DFT results

We ran HSE06+SOC on hole-type charge carriers in strontium niobium oxide Sr4Nb2O9 [No. 176] and found that its Seebeck coefficient S at T = 600 K and doping concentration 1e+18 cm⁻³ is 793 μV K⁻¹, its Seebeck coefficient S at T = 600 K and doping concentration 1e+19 cm⁻³ is 595 μV K⁻¹, its Seebeck coefficient S at T = 600 K and doping concentration 1e+20 cm⁻³ is 396 μV K⁻¹ and its Seebeck coefficient S at T = 600 K and doping concentration 1e+21 cm⁻³ is 196 μV K⁻¹.
When CB electrons in copper silver sulfide [No. 62] is calculated with HSE06+SOC, the Seebeck coefficient S at T = 600 K and doping concentration 1e+18 cm⁻³ is -566 μV K⁻¹, the Seebeck coefficient S at T = 600 K and doping concentration 1e+19 cm⁻³ is -371 μV K⁻¹, the Seebeck coefficient S at T = 600 K and doping concentration 1e+20 cm⁻³ is -206 μV K⁻¹ and the Seebeck coefficient S at T = 600 K and doping concentration 1e+21 cm⁻³ is -108 μV K⁻¹.